Calculated properties

TiCoNiSi6 (P3m1), -2% [1-100] uniaxial strain
functional: DFT-PBEsol
volume: 14 Å³/atom

Ru2CoNi (P-6m2)
functional: DFT-PBEsol
volume: 12 Å³/atom

Sn4S2SeTe (Pm)
functional: DFT (LDA)
hole mass (harmonic mean over directions): 0.734 m_e

CdMgSSe (P3m1), (0001) plane strained biaxially by +1.5%
functional: DFT-PBE
volume: 27 Å³/atom